Simulation summary

Q: What does r2SCAN meta-GGA give for Na2Pt3Pb5 intermetallic in #36?
A: The bulk modulus B is 63 GPa.

Task: estimate the r2SCAN+rVV10 result for HfZrO4 in P-4m2.
Answer: bulk modulus B 203 GPa